an intermediate in the oxidative addition reaction IrCl₃ + SiH₂Cl₂ → IrH(SiHCl₂)Cl₃ in the gas phase (triplet, with both the old and the new bonds) was studied in ωB97X-D3(BJ), where its entropy at 298 K and 1 bar relative to the separated reactants equals -177.5 J/(mol K), its Ir-H distance (additional bond between the two reactants) equals 1.95 Å, its Ir-H Mayer bond order (additional bond between the two reactants) equals 0.23, its total Hirshfeld charge on the first reactant's atoms equals -0.28 e and its net spin population on the first reactant's atoms equals 1.77. Within LDA, a bilayer of ZrSSe (Se-Zr-S from the bottom) on ZrSSe (S-Zr-Se from the bottom) sliding from AbC AcB to AbC BaC stacking (sites lettered from the bottom, anions in capitals) (remark: not checked against measurements) is found to have a lattice constant (fixed at the lone layer's) of 3.657 Å, a change in the electrostatic potential step (vacuum above minus below) of -255.4 mV, a switchable 2D polarization (half the magnitude of the change in the vertical dipole per area) of 1.131 pC/m, a sliding barrier of 14.14 meV per unit cell, a sliding barrier per area of 1.221 meV/Å² and a peak interlayer shear stress of 294 MPa. Within HSE06-D3(BJ)//r2SCAN+rVV10, the reaction InCl(g) → InCl* (adsorption of a growth species) on clean AlAs(001)-c(4×4)β (1.28 nm² cell) (remark: a bond of the slab itself opens; its k-points omit Γ, so the gap may be too wide) is found to have a calculated gap of the thin slab with its surface states (before adsorption) of 1.63 eV, a highest occupied level of the slab (before adsorption, relative to vacuum) of -5.55 eV, a lowest unoccupied level of the slab (before adsorption, relative to vacuum) of -3.92 eV, a calculated gap of the thin slab with its surface states (with the molecule adsorbed) of 0.93 eV, a highest occupied level of the slab (with the molecule adsorbed, relative to vacuum) of -5.40 eV and a lowest unoccupied level of the slab (with the molecule adsorbed, relative to vacuum) of -4.47 eV. Within optB88-vdW//rev-vdW-DF2, CH3CH(CH3)NCH adsorbed on Ni/Si-terminated NiSi(010) (axes b < a < c) (remark: the same calculation in rev-vdW-DF2 missed its lab check) is found to have a formation energy (against CH4(g), NH3(g) and H2(g)) of 2.22 eV. Within RPBE//rev-vdW-DF2, the reaction SiH3Cl* → SiH2Cl* + H* on Si-terminated Mo3Si(110) precovered with 8.9 Si per nm² (1.35 nm² cell) (remark: not checked against measurements) is found to have a reaction energy (each species adsorbed separately) of -0.64 eV. Al(CH₃)Cl₂(ads) → Al(CH₃)Cl(ads) + Cl(ads) on RuAl(110) with mixed Al/Ru termination was studied in optB88-vdW//rev-vdW-DF2 (remark: the same calculation in rev-vdW-DF2 missed its lab check), where its activation barrier from the adsorbed reactant equals 0.15 eV and its energy of the transition state relative to the gas-phase reactant equals -1.97 eV. Within r2SCAN+rVV10, Ru(EtCp)2 adsorbed on fluorinated monoclinic HfO2(001), with 7.6 bridging F per nm² (coverage 0.95 per nm², intact) (remark: not checked against measurements; one of several forms of this termination; the surface is metastable, as it has a lower form) is found to have an adsorption energy (negative if bound) of -1.03 eV. Within r2SCAN ΔSCF on r2SCAN+rVV10 geometries, an O atom (bonded to C and Si; one of 3 alike) of intact adsorbed (3-aminopropyl)triethoxysilane on Ru(0001), with a full layer of H in fcc hollows (coverage 0.63 per nm²) (remark: its lab check passed, but had no case like this; at best metastable, as a reacted form is lower; the hole is probably overscreened in this small cell) is found to have a core-level O 1s binding energy (from the Fermi level, calibrated to one measured line) of 532.65 eV. Within r2SCAN ΔSCF on r2SCAN+rVV10 geometries, an N atom (in C8H24N4Ta; bonded to 2 C and Ta; N-C 1.45 Å, N-Ta 2.00 Å; one of 2 alike) of reacted Ta(NMe2)5 (split into C8H24FN4Ta (with F from the slab, with no bond to the surface) and C2H6N (on Si)) on silicon (100) surface in the 2×1 reconstruction with one fluorine atom bonded to each dimer atom (coverage 0.85 per nm²) (remark: not checked against measurements; other products may be lower) is found to have a core-level N 1s binding-energy shift (relative to N bonded to 2 C and Ta in gaseous Ta(NMe2)5, a mean over 5 such atoms) of 0.79 eV, an initial-state part of the N 1s shift (relative to N bonded to 2 C and Ta in gaseous Ta(NMe2)5, a mean over 5 such atoms) of 1.61 eV and a final-state (screening) part of the N 1s shift (relative to N bonded to 2 C and Ta in gaseous Ta(NMe2)5, a mean over 5 such atoms) of -0.82 eV. Within r²SCAN, a cobalt substitutional on zinc (Co_Zn) in ordered Mg₀.₂₅Zn₀.₇₅Se [P-43m, No. 215] (an ordered alloy) is found to have a distance from the Co atom to its nearest neighbour, Se (charge +1) of 2.39 Å, a displacement of the Co atom from the lattice site (charge +1) of 0.00 Å, a distance from the Co atom to its nearest neighbour, Se (charge 0) of 2.44 Å, a displacement of the Co atom from the lattice site (charge 0) of 0.01 Å, a distance from the Co atom to its nearest neighbour, Se (charge -1) of 2.41 Å and a displacement of the Co atom from the lattice site (charge -1) of 0.14 Å. Zn-doped antipolar orthorhombic Pbca Hf₀.₅Zr₀.₅O₂ with 3.12% Zn on the cation sites and 1.56% charge-compensating O vacancies on the O sites (clamped to the polar phase's (001) plane at +2% biaxial strain, in its own lowest orientation, one quasi-random Zr16Hf15ZnO63 cell) was studied in LDA (remark: not checked against measurements), where its calculated band gap (counting any defect levels) equals 3.64 eV. Within harmonic transition-state theory on RPBE//rev-vdW-DF2, the reaction Ni(tmeda)Cl2* → Ni(CH3N(CH2)CH2CH2N(CH3)CH3)Cl2* + H* on Al-terminated NiAl(100) (tmeda: tetramethylethylenediamine) (remark: the program warned about an electronic state; may be bound too weakly, as this method favours another spin; the barrier may be far too high, as the path may not begin at the reactant's lowest pose; it probably has a faster way to split) is found to have a log10 of the forward rate constant in s⁻¹ (200 °C) of 1.9, a log10 of the forward rate constant in s⁻¹ (300 °C) of 4.1, a log10 of the forward rate constant in s⁻¹ (400 °C) of 5.7, a log10 of the backward rate constant in s⁻¹ (300 °C, per site at unit coverages) of -2.9 and a log10 of the reaction probability per collision from the gas (300 °C) of 0.0. an N vacancy in the near-interface region of Si₃N₄ on polar-face Al₀.₂₅Ga₀.₇₅N (5.5 Å into the amorphous Si3N4 from interface 1, the metal face, (0001), of Al0.25Ga0.75N against Si3N4, at a site bonded to 3 Si) was studied in r²SCAN (remark: one site in one model; the defect moves or rebonds away from this site; the same calculation in HSE06 missed its lab check), where its effective correlation energy U (charge 0) equals -1.13 eV. H₂O* dissociation to OH* and H* on the Ir(111) surface at a Cp precoverage of 1.9 nm⁻² (1.61 nm² cell) was studied in optB88-vdW//rev-vdW-DF2 (remark: the same calculation in rev-vdW-DF2 missed its lab check on clean surfaces' barriers; the layer rearranges into a lower form than its reference; the layer has a lower arrangement that the search missed; counts from the reactant's rearranged layer; the top may be too high, as its layer is in a higher form than the reactant's), where its activation barrier from the adsorbed reactant equals 0.76 eV. a near-interface Ga vacancy, SiO₂ on the polar faces of GaN (5.9 Å into the GaN from interface 1, the Ga face, (0001), of GaN against SiO2, at a site bonded to 4 N) was studied in HSE (remark: one site in one model), where its net spin moment (charge state -3) equals 0.00 μB and its shortest distance across the vacancy, N-N (charge state -3) equals 3.47 Å. Within r2SCAN+rVV10, a Zn monomer on W(100) (remark: the slab's magnetism may be an artefact) is found to have a distance to the nearest W atom (at its lowest site) of 2.65 Å, a height above the clean surface's outermost atom (at its lowest site) of 1.34 Å, a Bader charge (at its lowest site) of -0.30 e and a magnitude of its Hirshfeld spin moment (at its lowest site) of 0.00 μB. Within HSE06-D3(BJ)//r2SCAN+rVV10, the reaction N-Si(NCO)3* + NH3 → N-Si(NCO)2(NH2)* + HNCO (co-reactant's ligand exchange; following N-H* + Si(NCO)4 → N-Si(NCO)3* + HNCO; the grafted Si is bonded to one NH of the surface) on NH₂/NH-terminated β-Si₃N₄(0001) (6.0 and 6.0 nm⁻², respectively) (1.50 nm² cell) (remark: not checked against measurements) is found to have an adsorption energy before reaction (negative if bound) of -0.34 eV and a reaction energy (from the separated reactants to the separated products, at the best site found) of 0.36 eV. Within r2SCAN on HSE06 geometries, a lithium substitutional on zirconium (Li_Zr) in monoclinic O₂Zr (charge -2, spin 1/2, about C1 symmetry, nucleus: Zr with 7 O at 2.05 to 2.27 Å, 4.77 Å from the atom with the most spin) (remark: this charge is never the stable one) is found to have a quadrupole coupling eQVzz/h of ⁹¹Zr of -25.4 MHz and a net spin on the atom (in its Voronoi cell) of 0.001 electrons. Sc on Ga's site next to a vacancy of N in wurtzite GaN [P63mc] (in its lowest form at each charge) was studied in HSE (remark: not checked against measurements), where its transition level above the valence band top at a hydrostatic volume change of -1.5% (+1/0) equals 2.682 eV, its transition level above the valence band top at a hydrostatic volume change of +1.5% (+1/0) equals 2.704 eV, its transition level above the valence band top at -2% biaxial strain in the (001) plane (+1/0) equals 2.440 eV, its transition level above the valence band top at +2% biaxial strain in the (001) plane (+1/0) equals 2.609 eV, its transition level above the valence band top at -1% strain under uniaxial stress along [100] in the most favourable orientation (+1/0) equals 2.654 eV and its transition level above the valence band top at +1% strain under uniaxial stress along [100] in the most favourable orientation (+1/0) equals 2.642 eV. Within PBEsol on HSE06 geometries, a substitutional technetium dopant (Tc_C) in cubic diamond (C) (charge 0, spin 1/2, about D2d symmetry, nucleus: C with 3 C at 1.50 to 1.51 Å and 1 Tc at 1.83 Å, 1.83 Å from the atom with the most spin, mean of 4 alike) is found to have an isotropic ¹³C hyperfine coupling a of -10.9 MHz, an axial ¹³C hyperfine coupling b (A∥ = a + 2b) of 0.88 MHz and a net spin on the atom (in its Voronoi cell) of 0.017 electrons. Within RPBE, Ti diffusion along the coincidence interface of Cu(111) with bcc Ta(110) (matched at 14:10 surface cells, rotated by 10.2°, Ta strained by 3.1% and -2.7%) (remark: the same calculation in r2SCAN missed its lab check; an idealized interface) is found to have an activation energy including any defect formation (along [-101]) of 1.43 eV, an activation energy including any defect formation (along [1-21]) of 1.43 eV, an activation energy in the easiest direction minus the bulk's of -0.19 eV and an activation energy in the easiest direction minus the bulk's, plus the segregation energy of -0.50 eV. cyclo[CH(SiCl)CHCHCHCH](ads) → C5H5(ads) + SiCl(ads) over Si-terminated Mo₅Si₃ (110) was studied in optB88-vdW//rev-vdW-DF2 (remark: not checked against measurements), where its reaction energy (each species adsorbed separately) equals 0.38 eV. Within r2SCAN+rVV10, a surface Ge atom (bonded to 3 Ge, and to Ta of the adsorbate; 0.3 Å above the adsorbate-free surface's top heavy atom) beside the adsorbed product of the step Ge-H* + Ta(NMe2)5 → Ge-Ta(NMe2)4* + HNMe2 on germanium (100) surface in the 2×1 reconstruction with one hydrogen atom bonded to each dimer atom (coverage 0.78 per nm²) (remark: the product may have lower forms) is found to have a shortest bond length Ge-Ge of 2.50 Å, a longest bond length Ge-Ge of 2.54 Å and a bond length Ge-Ta (to the adsorbate) of 2.90 Å. Within r2SCAN ΔSCF on r2SCAN+rVV10 geometries, a Cl atom (bonded to Al of the surface) of reacted Cl2 (split into Cl (on Al) and Cl (on N)) on pristine AlN(10-10) (coverage 1.08 per nm²) (remark: not checked against measurements; other products may be lower) is found to have a core-level Cl 2p3/2 binding-energy shift (relative to Cl bonded to Cl in gaseous Cl2) of -4.43 eV, an initial-state part of the Cl 2p3/2 shift (relative to Cl bonded to Cl in gaseous Cl2) of -2.79 eV and a final-state (screening) part of the Cl 2p3/2 shift (relative to Cl bonded to Cl in gaseous Cl2) of -1.64 eV.